Calculated properties

BaY [P-3m1] was studied in HSE06 hybrid DFT, where its V/N equals 44.6 Å3/atom.